DFT results

reaction IrCp(CO)2* → IrCp(CO)* + CO* on Ir(111) precovered with 3.7 NH per nm², 1.61 nm² cell / r²SCAN+rVV10//rev-vdW-DF2 (remark: the same calculation in rev-vdW-DF2 missed its lab check on clean surfaces' barriers; an adsorbate's ring lies on the surface, and has nearly left its metal; the layer has a lower arrangement that the search missed; the search may have missed a lower arrangement of the layer) / activation energy (E_a) relative to the adsorbed reactant state: 0.46 eV
CH₃CH(CH₃)OH(a) → CH₃CH(CH₂)OH(a) + H(a) on Ru(0001) precovered with 2.9 trimethylenemethane/nm², 1.02 nm² cell, tmm: trimethylenemethane / rev-vdW-DF2 (remark: this method missed its lab check on clean surfaces' barriers) / activation energy (E_a) relative to the adsorbed reactant state: 1.26 eV / saddle-point energy with respect to the gaseous reactant: 0.92 eV